Simulation summary

According to optB88-vdW, hexagonal NbB₂ (+2.4% biaxial strain in the (0001) plane) (remark: without LO-TO splitting) has a highest zone-center phonon of 674 cm⁻¹.

At the PBE+D3 level, tetragonal Li₄PbSe₂I₂ in P4/mmm (remark: without LO-TO splitting) shows a highest zone-center phonon of 431 cm⁻¹.

According to DFT (LDA), hexagonal SnReS₄ in P6̄m2 has a volume of 18.9 Å³ per atom.

According to DFT-PBE, monoclinic Y₈Fe₅C₁₂ in C2/m has a magnetic moment of 0.23 μB per atom.

At the DFT-PBE level, hexagonal Bi₂InGaO₆ in P6̄m2 shows a volume of 15.1 Å³ per atom.

According to PBEsol+D3(BJ), monoclinic Hg₄SSe₂Te in Pm (on the lattice of Cd4SSe2Te) has a calculated band gap of 0.00 eV.

At the DFT-PBE level, Ge2Ga2S5 in P-3m1 shows a density of states within about 0.2 eV of the Fermi level of 0.094 states/eV per atom.

At the MACE-MPA-0 (machine-learned potential) level, orthorhombic HfTi₄N₅ in Immm (+1.2% shear strain between [010] and [001]) shows an energy relative to the unstrained cell of 0.555 meV/atom and a shear stress of 1.477 GPa.

At the DFT-HSE06 level, SrPbSc4O8 in Amm2 shows a calculated smallest direct gap of 4.178 eV.

According to DFT-PBEsol, tetragonal SnTi₃Te₈ in P4̄ has a lowest optical phonon at the zone centre (negative if imaginary) of -79.23 cm⁻¹.

According to DFT-PBEsol, orthorhombic Ru₅Si₃ in Pbam (+1.6% biaxial strain in the (001) plane, other dimensions held) has an energy relative to the unstrained cell of 10.92 meV/atom and a mean in-plane stress, positive in tension of 8.436 GPa.

At the CHGNet 0.3.0+D3(BJ) (machine-learned potential) level, cubic Sr₂ZnMoO₆ in Fm3̄m (+2% uniaxial strain along [001]) shows an energy relative to the unstrained cell of 1.612 meV/atom and a uniaxial stress, positive in tension of 2.103 GPa.

At the PBE+D3(BJ) level, tetragonal Al₅As₂Sb₃ in I4̄m2 shows a volume of 26.6 Å³ per atom.

According to MACE-MPA-0 (machine-learned potential), Pb3Si3N8 in P-6 (remark: without LO-TO splitting) has a highest zone-center phonon of 791 cm⁻¹.

According to r2SCAN+D3(BJ), trigonal HfSSe in P3̄m1 (P-3m1 order with 38% unlike pairs) has a formation energy of -1.72 eV per atom.

According to GW (G₀W₀@PBE), monoclinic Pb₂ZrHfSe₆ in Cm has a calculated band gap of 1.71 eV.

According to WC, trigonal Cd₃ZnSe₄ in P3m1 (+3% shear strain between [11-20] and [1-100]) has an electron effective mass of 0.07 electron masses.

According to DFT-PBEsol, rhombohedral Mg₆Sb₃As in R3̄m has a formation energy of -0.29 eV per atom.

At the rigid-ion Morse (force field) level, BaSrTi2O6 in Fm-3m (+1% uniaxial strain along [110]) shows a volume of 12.5 Å³ per atom.

At the DFT-PBE level, tetragonal Mn₆Cd₂CN in P4/mmm shows a magnetic moment of 1.82 μB per atom.

According to DFT-PBE, rhombohedral AlGaF₆ in R3̄ (+2.25% biaxial strain in the (0001) plane) has a strain normal to the (0001) plane of -0.905 %.

According to MACE-MPA-0 (machine-learned potential), RuAl3 in P-6m2 has a volume of 15.0 Å³ per atom.

At the DFT-PBEsol level, tetragonal Lu₂CuGa₈ in P4/mmm shows a density of states within about 0.4 eV of the Fermi level of 0.358 states/eV per atom.

At the PET-OMat-S (machine-learned potential) level, tetragonal Hf₂ZrSiO₈ in I4̄m2 (+1.5% biaxial strain in the (001) plane, other dimensions held) shows an energy relative to the unstrained cell of 7.012 meV/atom and a mean in-plane stress, positive in tension of 5.921 GPa.